DFT results

1. reduced-density amorphous InGaZnO₄ (ρ = 5.53 g cm⁻³), O atom (neighbours Ga at 1.84 Å (which has 4 O), Ga at 1.87 Å (4 O), In at 2.18 Å (6 O)), defect-free, quenched sample 4: LAK ΔSCF on r²SCAN geometries (remark: not checked against measurements; a learned potential made the glass) ΔBE(O 1s) relative to the O mean in the defect-free film 0.30 eV